{"compound": "AgMgF5", "space_group": "P21/m", "method": "DFT-r2SCAN", "mass density [g/cm3]": 3.77, "energy relative to the most stable decomposition products [meV atom⁻¹]": 34, "atomisation energy per atom [eV per atom]": 3.56}
{"compound": "ZnGa2GeO6", "space_group": "R3", "method": "a calculation of effective masses (r2SCAN on HSE06's structure, without spin-orbit coupling)", "minimum eigenvalue of the hole effective-mass tensor [m0]": 2.73, "largest principal effective mass of holes [m0]": 4.53, "VB1–VB2 splitting at the VBM [eV]": 0.12, "closest approach in energy of the next band to the lowest conduction band in the vicinity of the CBM [eV]": 3.84, "closest approach in energy of the top valence band to the next lower band around the VBM [eV]": 0.00}
{"compound": "Tb2MnN3", "space_group": "Immm", "method": "derived from VASP (r2SCAN) and from harmonic phonons (PBEsol)", "harmonic volumetric specific heat at 298 K calculated with PBEsol [MJ/(m³·K)]": 2.55}
{"compound": "NbW2Al", "space_group": "P42/mmc", "system": "wavelength: 633, thickness: 10", "method": "PBEsol, for the best-conducting or the mean polarisation", "Epl of the lowest plasmon mode (best-conducting or average polarization) [eV]": 20.70}
{"compound": "Al4Sb2O9", "space_group": "P-3c1", "method": "DFT-r2SCAN", "enthalpy of formation [eV per atom]": -2.65}
{"compound": "Ba3Cd2As4", "space_group": "C2/m", "method": "r2SCAN+rVV10", "mass density [g/cm3]": 5.87, "energy relative to the most stable decomposition products [meV atom⁻¹]": -9, "atomisation energy per atom [eV per atom]": 3.46, "density of states at the Fermi level [per eV per atom]": 0.08}
{"compound": "IrAsSe", "space_group": "Pca21", "method": "r2SCAN+rVV10", "net magnetization [μB per atom]": 0.00}
{"compound": "Zr4CN3", "space_group": "R-3m", "method": "isotropic Eliashberg theory in PBEsol", "superconducting critical temperature Tc from the isotropic Eliashberg equations [K]": 4.8}
{"compound": "ZnWN2", "space_group": "R3m", "system": "start: r²SCAN", "method": "G0W0@r2SCAN", "smallest vertical quasi-particle gap at the G₀W₀ level with an r²SCAN reference [eV]": 2.31}
{"compound": "SrPd3Be", "space_group": "Pm-3m", "method": "DFT-r2SCAN", "net magnetization [μB per atom]": 0.00}
{"compound": "lithium zinc vanadate", "space_group": "R3", "method": "DFT-r2SCAN", "net magnetization [μB per atom]": 0.00}
{"compound": "Na2SnS3", "space_group": "C2/c", "method": "DFT-r2SCAN", "cell volume per atom [Å^3/atom]": 21.2}
{"compound": "WReO6", "space_group": "Fm-3m", "method": "DFT-r2SCAN", "mass density [g/cm3]": 7.22, "energy relative to the most stable decomposition products [meV atom⁻¹]": 23, "atomisation energy per atom [eV per atom]": 6.09, "density of states at the Fermi level [per eV per atom]": 0.16}
{"compound": "CsY(CO3)2", "space_group": "R-3m", "method": "HSE06, of the electrons alone, at long wavelengths", "Δn": 0.172, "RI": 1.576}
{"compound": "LaMgCd2", "space_group": "Fm-3m", "method": "DFT-r2SCAN", "line resistivity at 8 nm linewidth and 300 K (square cross-section, r2SCAN) [μΩ·cm]": 32.9}
{"compound": "cesium hexafluorotitanate", "space_group": "Fm-3m", "method": "DFT-HSE06", "computed Eg^dir [eV]": 7.37}